[r2SCAN with HSE06 band edges] interface between crystalline AlTc and a-Al₂O₃, interfacial oxygen 4.5 nm⁻² (remark: a learned potential made the glass; doubtful): hole Schottky barrier = 3.766 eV
[HSE06+SOC] In₀.₃₇₅Ga₀.₆₂₅As/In₀.₄₃₇₅Ga₀.₅₆₂₅As₀.₇₅Sb₀.₂₅ heterostructure, pseudomorphic on InP(001): conduction-band offset (In₀.₄₃₇₅Ga₀.₅₆₂₅As₀.₇₅Sb₀.₂₅ minus In₀.₃₇₅Ga₀.₆₂₅As) = 0.101 eV, valence-band offset (In₀.₃₇₅Ga₀.₆₂₅As minus In₀.₄₃₇₅Ga₀.₅₆₂₅As₀.₇₅Sb₀.₂₅) = -0.266 eV, calculated band gap of In₀.₃₇₅Ga₀.₆₂₅As = 0.602 eV, calculated band gap of In₀.₄₃₇₅Ga₀.₅₆₂₅As₀.₇₅Sb₀.₂₅ = 0.437 eV
[r2SCAN+rVV10] Au(111) bonded to YAlO₃(100) (remark: this method failed a lab check: a work of adhesion's change between two substrates): interface separation energy = 0.98 J m-2, work of adhesion (capped at twice the metal surface energy) = 0.98 J m-2, equilibrium contact angle = 102 degrees
[r2SCAN+rVV10 with HSE06 band edges] R32 Ni3Se2(01-12) on Pca21 HfO2(110) (remark: this method failed a lab check: a barrier's change between two metals on one substrate): electron Schottky barrier = 3.29 eV, hole Schottky barrier = 2.75 eV
[r2SCAN with HSE06's opening] amorphous SiO₂/largely crystalline HfO₂ with a layer of Y-Eu oxide containing 75% Y and 25% Eu (remark: a learned potential made the glass; 4f levels left out): calculated slab band-gap energy = 5.023 eV
[r2SCAN+rVV10 with HSE06 band edges] C2/m TaSb2(20-1) on F-43m SiC(110) (remark: this method failed a lab check: a barrier's change between two metals on one substrate): electron Schottky barrier = 0.56 eV, hole Schottky barrier = 1.66 eV
[r²SCAN] amorphous Ca0.6Ti0.4O1.4 on GaN (remark: a learned potential made the glass): density ρ of the insulating film = 3.073 g/cc, insulator ε_∞ = 3.454
[r2SCAN+rVV10 with HSE06 band edges] Ru(0001) bonded to MgCO₃(101̄4): electron Schottky barrier = 2.82 eV
[HSE] zinc occupying Ge or Si lattice sites at the interface of Si₀.₅Ge₀.₅ on (111)-oriented silicon, 1.95×10¹⁴ per cm² (remark: the alloy is an ordered stand-in): E(impurity at interface) − E(impurity in bulk Si) = -0.53 eV, interfacial segregation energy relative to bulk Si₀.₅Ge₀.₅ = 0.06 eV, dopant energy difference (Si₀.₅Ge₀.₅ interior minus Si interior) = -0.59 eV
[r2SCAN with HSE06 band edges] NiB on β-Ga2O3(100) (remark: this method failed its lab check): electron Schottky barrier = 0.29 eV, hole Schottky barrier = 3.90 eV
[HSE06+SOC] Cd₀.₅₆₂₅Mg₀.₄₃₇₅Te/InSb heterostructure, pseudomorphic on InSb(110) (remark: this method failed a lab check: barrier for electrons): conduction-band offset (InSb minus Cd₀.₅₆₂₅Mg₀.₄₃₇₅Te) = -0.803 eV
[r2SCAN+rVV10] PtGe₂(110) on top of fcc Co(110): work of separation per unit area = 2.99 J m-2, shortest film–substrate distance = 2.32 Å, V_CPD = -0.03 eV